First-principles data

With r²SCAN, we obtain for the (110) surface of RhNiCu4 in P4/mmm (7.3 Å film) (remark: doubtful) a density of states N(E) averaged over approximately EF ± 0.2 eV of 0.937 states/eV per atom.
With r2SCAN+rVV10, we obtain for the (110) surface of LaCoPdSb2 in P4/nmm (4.5 Å film) a density of states N(E) averaged over approximately EF ± 0.2 eV of 0.693 states/eV per atom.